Simulation summary

N2Ti3W (No. 44) by DFT-HSE06 => calculated energy gap 0.0 eV